Al₂O₃/Al₀.₂₅Ga₀.₇₅N(0001) with N_O near the interface (4.5 Å into amorphous Al₂O₃ from interface 2 (N face, (0001̄), of Al₀.₂₅Ga₀.₇₅N), site bonded to 3 Al) was studied in hybrid DFT (HSE06) (remark: one site in one model; this method missed its lab check), where its transition level above valence band of Al0.25Ga0.75N (+1/0) equals 1.19 eV, its transition level below conduction band of Al0.25Ga0.75N (+1/0) equals 2.52 eV, its transition level above valence band of amorphous Al2O3 (+1/0) equals 1.86 eV, its transition level below conduction band of amorphous Al2O3 (+1/0) equals 3.58 eV, its transition level above valence band of Al0.25Ga0.75N (0/-1) equals 1.89 eV and its transition level below conduction band of Al0.25Ga0.75N (0/-1) equals 1.83 eV.

Within r2SCAN on r2SCAN+rVV10 geometries, a surface O atom (bonded to H and 2 Al, and to Mg of the adsorbate; donating 2 H bonds to O; level with the adsorbate-free surface's top heavy atom; one of 3 alike) beside intact adsorbed MgCp2 on hydroxylated α-Al₂O₃(0001) surface with 15.3 bridging OH groups per nm² (adsorbed at a surface density of 0.73 × 10¹⁴ per cm²) (remark: partly dissociated, with a bond stretched by over 18%) is found to have a Bader charge of O (ground state) of -1.55 e and a Bader charge of O (with the core hole, counting its charge) of -0.95 e.

Within r2SCAN+rVV10, an isolated Ag adatom at the A-type step (square microfacet) of Ru(0001) (remark: the slab's magnetism may be an artefact) is found to have an energy at the step's foot relative to the terrace of -0.671 eV.

the reaction Zr(Cp)* + H* → Zr* + CpH* on Al-terminated D023-ZrAl3(110) was studied in optB88-vdW//rev-vdW-DF2 (remark: this method puts whole depositions too far uphill), where its reaction energy (each species adsorbed separately) equals 2.15 eV.

Within r2SCAN + transition-state theory, H_i defect in amorphous Ga-Zn oxide, cation ratio Ga:Zn = 1:1 (162-atom supercell, sample 8) (remark: a learned potential made the glass; not checked against measurements) is found to have a ratio of the proton's diffusivity to the deuteron's (at 100 °C) of 2.2.

Si (Fd-3m) doped with 0.781 at.% substitutional Se (3.9×10²⁰ cm⁻³) (periodic neutral impurities, r2SCAN lattice of the undoped host, spin-orbit coupling neglected) was studied in DFT (r2SCAN) (remark: not checked against measurements; its carriers are neither clearly free nor bound), where its shift of the valence band edge on doping (aligned at the host's cores) equals -0.043 eV, its spectral weight kept by the valence band edge equals 98 % and its share of the valence band edge on Se equals 0.8 %.

Within DFT (r2SCAN), a single interstitial Bi atom in a-ZrB₂ (relaxed from the largest voids, site-averaged) (remark: a learned potential made the glass) is found to have a Bader charge of Bi (at rest) of -0.54 e, a Bader volume of Bi (at rest) of 25.0 Å³, a magnetic moment of Bi (at rest) of 0 μB and a distance from Bi to its nearest atom (at rest) of 2.46 Å.

A Pt-on-Zr substitution in monoclinic ZrO₂ [P2₁/c, No. 14] (spin magnetic moments of 1 and 0 μB in charge states -1 and -2, respectively, metastable in charge state -1) was studied in HISS (remark: one charge is never the lowest (negative U); such values missed their lab check), where its vertical emission energy if radiative (electron capture at charge -1) equals 2.14 eV and its vertical photoionization energy (electron release from charge -2) equals 4.35 eV.